Computed values

At the DFT-LDA level, BiGeSbSe4 (space group R3m) shows a lowest optical phonon at the zone centre (negative if imaginary) of 47.11 cm⁻¹.